Calculated properties

r2SCAN predicts that GdIr2Si2 (I4/mmm) has a density of states within about 0.4 eV of the Fermi level of 0.298 states/eV per atom and a largest spin moment on one atom of 7.162 μB.
EAM (force field) gives Pd5Pb (R32) a lowest optical phonon at the zone centre (negative if imaginary) of 37.11 cm⁻¹.
LDA predicts that IrPt2Pd (P4/mmm) (fixed CoPt2Pd cell) has a calculated band gap of 0.00 eV.
PBEsol predicts that Hf3N (R-3c) has a density of states within about 0.2 eV of the Fermi level of 0.699 states/eV per atom, a shear modulus (Hill average) of 86.06 GPa, a Young's modulus (Hill average) of 218.9 GPa, an elastic constant C11 of 269.6 GPa, an elastic constant C12 of 105.7 GPa and an elastic constant C13 of 105.9 GPa.
PBEsol gives CaZnAuAl (Cmc2_1) a bulk modulus of 73 GPa.
optB86b-vdW gives HfZrCSb (P-6m2) a formation energy of -0.86 eV per atom.
TPSS gives LuNiSiN (P4/nmm) (remark: doubtful: it includes the strain energy of another functional's geometry) a formation energy of -1.17 eV per atom.
PBEsol gives HfTaN (Cmmm) a density of states within about 0.2 eV of the Fermi level of 0.495 states/eV per atom, a Drude plasma energy (mean over directions) of 4.753 eV and a resistivity times mean free path, ρλ (mean over directions) of 11.48 10⁻¹⁶ Ω m².